Computed values

In experiments on unstrained ZrTe2 (P-3m1), the density is 6.38 g/cm³. In experiments on unstrained ZrTe2 (octahedral, P-3m1), a = 3.95, c = 6.63 Å (metal-rich sample). When ZrTe2 [P-3m1] (+1% biaxial strain in the (0001) plane) is calculated with PBE+D3(BJ), the lattice parameter a is 3.902 Å, the lattice parameter c is 6.485 Å, the density is 6.726 g/cm³, the nearest-neighbor distance averaged over all atoms is 2.887 Å, the d_min(Te–first shell) is 2.887 Å and the longest Te bond length in the first coordination shell is 2.887 Å.
When Ge2As2Te5 [P-3m1] is calculated with GW (G₀W₀@PBE), the calculated Eg^dir is 0.472 eV.
We ran HSE06@PBE on Tl3AsS3 [R3m] and found that its calculated Eg^dir is 1.281 eV.
When In2PAs [P3m1] is calculated with RPBE, the arithmetic mean of the Voigt and Reuss shear moduli is 26.40 GPa, the VRH-averaged elastic modulus E is 67.08 GPa, the elastic tensor component C11 is 86.74 GPa, the elastic tensor component C12 is 34.12 GPa, the elastic tensor component C13 is 24.31 GPa and the elastic tensor component C33 is 99.82 GPa.